First-principles data

According to PET-MAD-S 1.6 (machine-learned potential), BeZn2Se3 [Imm2, no. 44] has a mean lattice thermal conductivity at 300 K of 17.40 W/(m K) and a mean lattice thermal conductivity at 300 K with a single isotope of each element of 18.82 W/(m K).

According to r²SCAN, Be8SeO7 [P3m1, no. 156] has a mean lattice thermal conductivity at 300 K of 15.01 W/(m K), a lattice thermal conductivity across the c axis at 300 K of 13.55 W/(m K), a lattice thermal conductivity along the c axis at 300 K of 17.93 W/(m K) and a mean lattice thermal conductivity at 300 K with a single isotope of each element of 15.38 W/(m K).

According to r²SCAN, BaSrF4 [P4/nmm, no. 129] (periodic 2/2 multilayer) has a mean lattice thermal conductivity at 300 K of 5.560 W/(m K), a lattice thermal conductivity across the c axis at 300 K of 5.998 W/(m K), a lattice thermal conductivity along the c axis at 300 K of 4.685 W/(m K) and a mean lattice thermal conductivity at 300 K with a single isotope of each element of 5.570 W/(m K).

At the PET-OMat-S (machine-learned potential) level, GeSi3O8 [Pmmm, no. 47] shows a mean lattice thermal conductivity at 300 K of 41.38 W/(m K) and a mean lattice thermal conductivity at 300 K with a single isotope of each element of 42.59 W/(m K).